Relaxed structures from a DFT study of interstitial Mn at the perfect 60° dislocation in Si (Fd-3m)

They can include metastable forms and reference structures, such as a clean host or a free molecule. Learned potentials proposed many of the starting structures, and made any amorphous part.

The defect in the dipole's cell (MnSi576, charge +1, net moment 4 μB), relaxed in r2SCAN:
577
Lattice="18.2425 -18.9558 -1.0481 21.6862 18.9558 0.6063 0 0 15.3992" pbc="T T T"
Si 23.815 -0.4 -0.195
Si 25.961 0.447 -0.192
Si 17.615 -2.76 -0.062
Si 19.834 -16.199 0.015
Si 22.117 -15.401 0.025
Si 20.039 -6.724 0.05
Si 22.248 -5.926 0.048
Si 15.467 -3.597 0.007
Si 22.068 -3.563 -0.031
Si 24.266 -2.738 -0.002
Si 15.492 -15.428 0.071
Si 15.64 -13.078 0.138
Si 22.277 -13.032 0.072
Si 24.55 -12.269 0.112
Si 17.845 -12.249 0.09
Si 17.887 -9.89 0.108
Si 24.591 -9.874 0.107
Si 20.097 -9.086 0.082
Si 13.496 -6.833 0.146
Si 26.835 -6.647 0.118
Si 15.636 -5.95 0.087
Si 29.094 -3.314 0.127
Si 11.295 -3.181 0.141
Si 13.539 -9.151 0.176
Si 26.847 -9.073 0.164
Si 29.092 -5.764 0.183
Si 11.339 -9.88 0.345
Si 10.892 -0.933 0.33
Si 31.562 -2.632 0.364
Si 9.127 -6.145 0.482
Si 38.821 -0.424 0.526
Si 32.257 -0.328 0.464
Si 34.529 0.406 0.528
Si 6.913 -6.787 0.605
Si 9.142 -3.858 0.587
Si 34.959 2.74 0.738
Si 4.995 -2.748 0.758
Si 30.799 3.843 0.903
Si 33.027 6.771 0.884
Si 5.44 -0.412 0.971
Si 7.713 0.311 1.039
Si 1.165 0.413 0.981
Si 30.813 6.129 1.003
Si 8.402 2.621 1.133
Si 28.597 9.863 1.142
Si 29.068 0.882 1.152
Si 28.649 3.137 1.319
Si 10.841 3.294 1.341
Si 10.841 5.748 1.294
Si 26.442 6.803 1.33
Si 13.087 9.069 1.312
Si 26.401 9.125 1.304
Si 17.674 5.915 1.432
Si 24.296 5.933 1.391
Si 13.093 6.641 1.357
Si 19.886 6.71 1.431
Si 19.837 9.073 1.403
Si 15.346 9.864 1.377
Si 22.049 9.876 1.377
Si 22.1 12.235 1.399
Si 15.399 12.259 1.379
Si 17.676 13.02 1.421
Si 24.306 13.063 1.351
Si 24.464 15.415 1.422
Si 15.617 2.728 1.493
Si 22.302 2.749 1.537
Si 17.825 3.55 1.512
Si 24.454 3.58 1.47
Si 17.881 15.386 1.496
Si 20.153 16.188 1.493
Si 13.969 -0.456 1.673
Si 20.532 -0.411 1.72
Si 27.187 -0.304 1.744
Si 16.106 0.391 1.66
Si 22.711 0.409 1.727
Si 18.764 -15.399 1.949
Si 18.737 -3.569 1.881
Si 25.531 -3.502 1.933
Si 14.367 -2.807 1.925
Si 20.916 -2.76 1.871
Si 16.528 -16.236 1.974
Si 18.931 -13.038 2.004
Si 21.169 -12.238 1.998
Si 21.216 -9.87 2.006
Si 16.792 -9.098 2.038
Si 23.454 -9.081 2.021
Si 16.731 -6.745 2.012
Si 23.411 -6.702 1.983
Si 18.914 -5.929 1.967
Si 25.646 -5.885 2.019
Si 12.358 -3.909 2.046
Si 27.778 -2.616 1.988
Si 14.578 -12.262 2.071
Si 14.609 -9.925 2.097
Si 27.973 -9.918 2.109
Si 30.23 -6.617 2.137
Si 12.432 -6.191 2.123
Si 32.521 -5.88 2.25
Si 10.235 -9.164 2.308
Si 32.649 -3.495 2.303
Si 31.188 0.708 2.279
Si 10.227 -6.864 2.368
Si 35.001 -2.76 2.359
Si 8.125 -2.953 2.547
Si 35.515 -0.431 2.45
Si 37.784 0.382 2.463
Si 5.867 -5.968 2.554
Si 5.941 -3.641 2.65
Si 33.962 3.616 2.678
Si 10.846 -0.9 2.775
Si 31.758 2.936 2.768
Si 34.058 5.946 2.78
Si 2.202 -0.4 2.906
Si 4.488 0.405 2.941
Si 8.569 -0.67 2.959
Si 4.959 2.743 2.997
Si 29.718 6.824 2.978
Si 29.698 9.128 3.038
Si 7.303 3.466 3.061
Si 7.421 5.858 3.093
Si 27.557 6.032 3.234
Si 9.709 6.602 3.196
Si 11.961 9.905 3.219
Si 25.313 9.925 3.225
Si 12.147 2.627 3.321
Si 14.284 5.882 3.304
Si 16.519 6.695 3.345
Si 23.19 6.725 3.315
Si 16.483 9.074 3.312
Si 23.138 9.079 3.294
Si 18.723 9.859 3.329
Si 18.779 12.226 3.343
Si 25.348 12.253 3.26
Si 21.02 13.027 3.336
Si 25.557 2.795 3.409
Si 14.392 3.498 3.382
Si 21.169 3.56 3.443
Si 27.652 3.702 3.356
Si 21.005 5.918 3.361
Si 21.211 15.386 3.406
Si 23.449 16.217 3.381
Si 12.686 0.308 3.502
Si 18.986 2.751 3.458
Si 17.213 -0.421 3.625
Si 19.376 0.404 3.615
Si 23.92 -0.392 3.671
Si 26.089 0.488 3.672
Si 22.095 -3.556 3.808
Si 17.616 -2.766 3.792
Si 24.312 -2.74 3.827
Si 19.827 -16.198 3.863
Si 15.472 -15.431 3.906
Si 22.109 -15.395 3.873
Si 22.273 -13.029 3.921
Si 17.842 -12.252 3.937
Si 20.098 -9.086 3.929
Si 20.042 -6.721 3.895
Si 15.634 -5.957 3.941
Si 22.254 -5.923 3.893
Si 15.473 -3.603 3.85
Si 11.218 -3 3.856
Si 15.632 -13.077 3.975
Si 24.546 -12.266 3.958
Si 17.886 -9.892 3.955
Si 24.59 -9.873 3.955
Si 26.845 -9.074 4.014
Si 13.508 -6.875 4.05
Si 26.833 -6.65 3.966
Si 29.085 -5.763 4.029
Si 29.077 -3.315 3.977
Si 13.541 -9.185 4.055
Si 11.336 -9.906 4.199
Si 31.505 -2.642 4.204
Si 32.072 -0.311 4.223
Si 9.136 -6.098 4.32
Si 34.414 0.41 4.335
Si 6.924 -6.761 4.447
Si 9.134 -3.8 4.412
Si 38.813 -0.431 4.375
Si 5.025 -2.75 4.625
Si 34.93 2.734 4.568
Si 33.016 6.741 4.741
Si 1.141 0.417 4.823
Si 30.803 3.78 4.775
Si 5.545 -0.425 4.861
Si 30.803 6.079 4.865
Si 7.887 0.289 4.977
Si 8.437 2.627 4.994
Si 28.601 9.885 4.986
Si 10.847 5.751 5.149
Si 26.431 6.842 5.127
Si 26.399 9.155 5.126
Si 10.857 3.301 5.2
Si 24.296 5.942 5.235
Si 13.097 6.64 5.21
Si 13.088 9.065 5.166
Si 15.344 9.863 5.229
Si 22.051 9.874 5.228
Si 15.393 12.256 5.232
Si 24.314 13.057 5.211
Si 15.606 2.728 5.34
Si 28.719 2.968 5.316
Si 24.443 3.589 5.32
Si 17.671 5.912 5.284
Si 19.885 6.707 5.283
Si 19.837 9.071 5.255
Si 22.103 12.234 5.251
Si 17.668 13.017 5.269
Si 17.839 15.382 5.327
Si 24.486 15.412 5.287
Si 20.124 16.184 5.332
Si 22.296 2.755 5.377
Si 17.821 3.544 5.362
Si 13.838 -0.501 5.495
Si 20.538 -0.413 5.547
Si 16.003 0.38 5.494
Si 22.701 0.412 5.535
Si 18.74 -3.574 5.724
Si 20.917 -2.761 5.703
Si 27.242 -0.323 5.668
Si 16.511 -16.233 5.816
Si 18.754 -15.403 5.797
Si 21.165 -12.242 5.848
Si 23.406 -6.707 5.832
Si 18.92 -5.931 5.815
Si 12.286 -3.741 5.81
Si 25.521 -3.511 5.785
Si 14.37 -2.81 5.763
Si 27.771 -2.643 5.849
Si 18.925 -13.043 5.854
Si 14.595 -12.277 5.925
Si 21.212 -9.874 5.856
Si 16.797 -9.097 5.887
Si 23.45 -9.087 5.871
Si 16.738 -6.743 5.862
Si 12.384 -6.065 5.939
Si 25.64 -5.892 5.869
Si 14.626 -9.951 5.957
Si 27.972 -9.914 5.959
Si 30.225 -6.61 5.984
Si 10.239 -9.147 6.147
Si 32.515 -5.868 6.098
Si 32.634 -3.478 6.144
Si 10.219 -6.844 6.207
Si 34.987 -2.755 6.204
Si 31.374 0.652 6.237
Si 35.464 -0.419 6.26
Si 37.756 0.385 6.294
Si 5.884 -5.962 6.409
Si 8.189 -2.952 6.422
Si 29.094 0.867 6.4
Si 5.988 -3.632 6.516
Si 34.004 3.623 6.539
Si 31.818 2.933 6.638
Si 34.074 5.949 6.633
Si 2.181 -0.397 6.73
Si 4.448 0.416 6.747
Si 4.958 2.748 6.836
Si 29.71 6.841 6.818
Si 8.772 -0.727 6.917
Si 7.303 3.481 6.9
Si 7.42 5.867 6.937
Si 29.702 9.142 6.879
Si 9.708 6.608 7.045
Si 27.577 3.877 7.126
Si 27.506 6.161 7.057
Si 23.144 9.082 7.145
Si 11.96 9.91 7.07
Si 25.33 9.902 7.084
Si 25.367 12.24 7.116
Si 12.15 2.596 7.18
Si 25.553 2.799 7.245
Si 14.39 3.487 7.236
Si 14.281 5.873 7.157
Si 21.013 5.916 7.211
Si 16.515 6.691 7.196
Si 23.198 6.73 7.165
Si 16.479 9.072 7.163
Si 18.718 9.858 7.178
Si 18.773 12.225 7.191
Si 21.013 13.024 7.183
Si 21.192 15.383 7.241
Si 23.428 16.221 7.216
Si 18.989 2.75 7.307
Si 21.174 3.556 7.293
Si 17.211 -0.418 7.441
Si 12.75 0.281 7.425
Si 19.386 0.402 7.445
Si 23.8 -0.4 7.501
Si 25.938 0.45 7.481
Si 22.063 -3.565 7.646
Si 17.614 -2.761 7.633
Si 24.257 -2.741 7.649
Si 19.832 -16.201 7.708
Si 22.115 -15.402 7.721
Si 20.036 -6.726 7.747
Si 22.245 -5.929 7.741
Si 15.467 -3.598 7.704
Si 15.487 -15.432 7.769
Si 15.637 -13.082 7.836
Si 22.275 -13.034 7.77
Si 17.843 -12.251 7.789
Si 24.548 -12.27 7.81
Si 17.885 -9.893 7.806
Si 24.589 -9.876 7.806
Si 20.095 -9.089 7.78
Si 13.495 -6.835 7.845
Si 26.831 -6.65 7.815
Si 15.635 -5.951 7.785
Si 29.067 -3.307 7.839
Si 11.297 -3.181 7.843
Si 13.537 -9.153 7.875
Si 26.845 -9.075 7.864
Si 29.083 -5.758 7.881
Si 11.338 -9.883 8.043
Si 10.893 -0.932 8.031
Si 31.52 -2.629 8.071
Si 9.127 -6.144 8.182
Si 38.814 -0.426 8.21
Si 32.225 -0.328 8.164
Si 34.505 0.402 8.228
Si 6.914 -6.787 8.305
Si 9.144 -3.858 8.289
Si 34.953 2.735 8.433
Si 4.995 -2.748 8.456
Si 30.798 3.828 8.6
Si 33.024 6.766 8.581
Si 5.441 -0.412 8.669
Si 7.714 0.311 8.738
Si 1.161 0.411 8.673
Si 30.811 6.117 8.704
Si 8.403 2.621 8.833
Si 28.597 9.863 8.841
Si 29.031 0.887 8.855
Si 28.643 3.141 9.032
Si 10.842 3.293 9.041
Si 10.841 5.747 8.995
Si 26.438 6.811 9.032
Si 13.086 9.066 9.014
Si 26.4 9.13 9.007
Si 24.307 13.062 9.049
Si 17.675 5.915 9.131
Si 24.293 5.938 9.091
Si 13.093 6.639 9.059
Si 19.886 6.71 9.129
Si 19.837 9.073 9.101
Si 15.342 9.868 9.078
Si 22.049 9.875 9.076
Si 22.1 12.235 9.096
Si 15.391 12.265 9.08
Si 17.668 13.023 9.118
Si 24.465 15.414 9.119
Si 15.618 2.728 9.192
Si 22.299 2.751 9.235
Si 17.825 3.549 9.211
Si 24.448 3.587 9.163
Si 17.846 15.391 9.169
Si 20.132 16.188 9.178
Si 13.971 -0.456 9.373
Si 20.522 -0.412 9.418
Si 27.14 -0.292 9.429
Si 16.108 0.39 9.359
Si 22.697 0.409 9.419
Si 18.77 -15.398 9.645
Si 18.737 -3.57 9.575
Si 25.446 -3.514 9.596
Si 14.37 -2.807 9.625
Si 20.916 -2.76 9.557
Si 27.648 -2.621 9.633
Si 16.537 -16.234 9.668
Si 18.932 -13.038 9.702
Si 21.169 -12.24 9.696
Si 21.213 -9.873 9.704
Si 16.791 -9.099 9.736
Si 23.449 -9.086 9.719
Si 16.73 -6.746 9.711
Si 23.4 -6.709 9.679
Si 18.913 -5.93 9.664
Si 25.629 -5.891 9.709
Si 12.361 -3.91 9.746
Si 14.576 -12.264 9.769
Si 14.608 -9.927 9.796
Si 27.97 -9.917 9.809
Si 30.228 -6.613 9.827
Si 12.433 -6.192 9.823
Si 10.235 -9.165 10.006
Si 32.518 -5.871 9.957
Si 32.657 -3.481 9.988
Si 31.162 0.689 10.004
Si 10.228 -6.865 10.068
Si 35.007 -2.758 10.056
Si 35.534 -0.428 10.132
Si 8.125 -2.952 10.248
Si 37.798 0.383 10.154
Si 5.866 -5.966 10.252
Si 5.94 -3.639 10.349
Si 33.959 3.61 10.376
Si 10.847 -0.9 10.476
Si 31.752 2.923 10.472
Si 34.054 5.941 10.477
Si 2.2 -0.4 10.6
Si 4.486 0.404 10.638
Si 8.569 -0.67 10.659
Si 4.958 2.742 10.695
Si 29.716 6.824 10.675
Si 29.697 9.127 10.737
Si 7.303 3.466 10.76
Si 7.42 5.858 10.792
Si 27.551 6.044 10.939
Si 9.708 6.602 10.896
Si 11.96 9.906 10.92
Si 25.31 9.929 10.926
Si 12.148 2.627 11.021
Si 14.285 5.881 11.004
Si 16.519 6.695 11.044
Si 23.188 6.727 11.016
Si 16.483 9.075 11.01
Si 23.137 9.081 10.994
Si 18.723 9.86 11.027
Si 18.779 12.228 11.038
Si 25.347 12.256 10.96
Si 21.019 13.027 11.032
Si 25.544 2.805 11.107
Si 14.393 3.497 11.082
Si 21.167 3.56 11.141
Si 27.639 3.715 11.052
Si 21.004 5.918 11.061
Si 21.202 15.387 11.092
Si 23.443 16.217 11.073
Si 12.687 0.307 11.202
Si 18.985 2.75 11.158
Si 17.213 -0.423 11.327
Si 19.375 0.403 11.318
Si 23.893 -0.39 11.371
Si 26.056 0.494 11.353
Si 22.073 -3.557 11.507
Si 17.622 -2.766 11.492
Si 24.278 -2.737 11.514
Si 19.83 -16.197 11.562
Si 15.51 -15.403 11.604
Si 22.111 -15.395 11.572
Si 22.273 -13.029 11.62
Si 17.853 -12.241 11.636
Si 20.1 -9.083 11.628
Si 20.04 -6.72 11.595
Si 15.635 -5.958 11.641
Si 22.251 -5.923 11.592
Si 15.478 -3.603 11.551
Si 28.821 -3.361 11.607
Si 11.219 -3.001 11.556
Si 15.647 -13.057 11.675
Si 24.545 -12.267 11.658
Si 17.89 -9.884 11.655
Si 24.585 -9.875 11.654
Si 26.839 -9.076 11.712
Si 13.508 -6.875 11.75
Si 26.819 -6.651 11.661
Si 29.075 -5.778 11.721
Si 13.541 -9.186 11.755
Si 11.335 -9.908 11.898
Si 32.257 -0.242 11.923
Si 9.136 -6.099 12.02
Si 31.76 -2.553 11.973
Si 34.543 0.48 12.045
Si 6.923 -6.76 12.146
Si 9.135 -3.8 12.112
Si 38.823 -0.431 12.07
Si 5.02 -2.749 12.323
Si 34.976 2.79 12.269
Mn 29.72 -1.24 12.446
Si 33.015 6.739 12.439
Si 1.148 0.418 12.519
Si 30.802 3.782 12.47
Si 5.542 -0.424 12.56
Si 30.799 6.083 12.564
Si 7.884 0.29 12.676
Si 8.436 2.627 12.694
Si 28.6 9.887 12.685
Si 10.848 5.752 12.849
Si 26.426 6.85 12.829
Si 26.396 9.162 12.828
Si 10.857 3.301 12.899
Si 24.294 5.944 12.937
Si 13.097 6.641 12.909
Si 13.09 9.067 12.863
Si 15.346 9.864 12.927
Si 22.05 9.876 12.928
Si 22.102 12.237 12.949
Si 15.401 12.257 12.929
Si 24.312 13.06 12.911
Si 15.607 2.727 13.04
Si 28.717 2.97 13
Si 24.438 3.59 13.022
Si 17.671 5.911 12.983
Si 19.884 6.707 12.983
Si 19.837 9.072 12.953
Si 17.676 13.016 12.967
Si 17.855 15.381 13.021
Si 24.48 15.415 12.983
Si 20.135 16.185 13.027
Si 22.291 2.756 13.079
Si 17.821 3.543 13.063
Si 13.838 -0.502 13.196
Si 16.003 0.379 13.195
Si 22.697 0.414 13.243
Si 20.536 -0.413 13.254
Si 27.216 -0.331 13.343
Si 18.743 -3.572 13.431
Si 20.922 -2.76 13.416
Si 16.524 -16.226 13.519
Si 18.764 -15.4 13.499
Si 21.168 -12.241 13.549
Si 23.4 -6.708 13.533
Si 18.922 -5.93 13.517
Si 12.287 -3.741 13.509
Si 25.435 -3.517 13.497
Si 14.372 -2.811 13.463
Si 18.929 -13.039 13.554
Si 14.599 -12.273 13.626
Si 21.212 -9.873 13.556
Si 16.799 -9.095 13.588
Si 23.45 -9.087 13.572
Si 16.739 -6.741 13.563
Si 12.384 -6.066 13.639
Si 25.635 -5.896 13.571
Si 27.674 -2.695 13.573
Si 14.627 -9.948 13.657
Si 27.974 -9.908 13.657
Si 30.237 -6.593 13.682
Si 10.239 -9.148 13.847
Si 32.536 -5.861 13.796
Si 10.219 -6.845 13.906
Si 32.752 -3.474 13.894
Si 35.064 -2.755 13.927
Si 31.43 0.665 13.934
Si 35.512 -0.414 13.976
Si 37.788 0.391 13.999
Si 5.883 -5.961 14.108
Si 8.186 -2.952 14.121
Si 29.111 0.872 14.093
Si 5.984 -3.631 14.214
Si 34.016 3.631 14.243
Si 31.82 2.961 14.338
Si 34.075 5.957 14.336
Si 2.179 -0.396 14.432
Si 4.447 0.417 14.448
Si 4.957 2.748 14.537
Si 29.709 6.845 14.517
Si 8.77 -0.727 14.616
Si 7.303 3.482 14.601
Si 7.42 5.87 14.637
Si 29.7 9.146 14.577
Si 9.709 6.611 14.744
Si 27.577 3.87 14.82
Si 27.508 6.157 14.75
Si 23.143 9.083 14.845
Si 11.964 9.919 14.764
Si 25.328 9.905 14.786
Si 25.365 12.243 14.816
Si 12.149 2.596 14.879
Si 25.553 2.795 14.944
Si 14.389 3.487 14.935
Si 14.281 5.873 14.856
Si 21.012 5.917 14.912
Si 16.515 6.69 14.895
Si 23.197 6.73 14.868
Si 16.481 9.07 14.86
Si 18.72 9.857 14.878
Si 18.777 12.224 14.891
Si 21.016 13.025 14.884
Si 21.194 15.384 14.943
Si 23.429 16.222 14.917
Si 18.989 2.75 15.008
Si 21.173 3.557 14.997
Si 17.211 -0.418 15.143
Si 12.748 0.281 15.124
Si 19.387 0.403 15.15
